the aqueous equilibrium [In(H2O)6]³⁺ + C9H6NO⁻ ⇌ [In(C9H6NO)(H2O)4]²⁺ + 2 H2O (ligand, in any protonation state: 8-hydroxyquinolinate) was studied in LC-ωPBE-D3(BJ)/SMD//B3LYP-D4 with no outer waters (remark: the same calculation in ωB97M-V/SMD missed its lab check; the method's mean absolute error on like measurements is 8.8 log units; a structure keeps a stray imaginary mode), where its log10 of the complex formation constant at 25 °C equals 25.5.
the aqueous equilibrium [Cu(SO4)(H2O)5] + SO4²⁻ ⇌ [Cu(SO4)2(H2O)4]²⁻ + H2O (ligand, in any protonation state: sulfate) was studied in LC-ωPBE-D3(BJ)/SMD//B3LYP-D4 with no outer waters (remark: the same calculation in ωB97M-V/SMD missed its lab check; the method's mean absolute error on like measurements is 8.8 log units), where its log10 of the complex formation constant at 25 °C equals 8.4.
aqueous complex formation ([Cu(H2O)6]^2+ + H2PO4^- = [Cu(H2PO4)(H2O)5]^+ + H2O) (ligand, in any protonation state: phosphate) was studied in r²SCAN-D4/SMD//B3LYP-D4 with no outer waters (remark: the same calculation in ωB97M-V/SMD missed its lab check; the method's mean absolute error on like measurements is 8.8 log units), where its log10 of the complex formation constant at 25 °C equals 7.4.
Within PBE0-D3(BJ)/SMD//B3LYP-D4 with no outer waters, the aqueous equilibrium [BiF2(H2O)5]⁺ + F⁻ ⇌ [BiF3(H2O)2] + 3 H2O (remark: the same calculation in ωB97M-V/SMD missed its lab check; the method's mean absolute error on like measurements is 8.8 log units) is found to have a log10 of the complex formation constant at 25 °C of 20.1.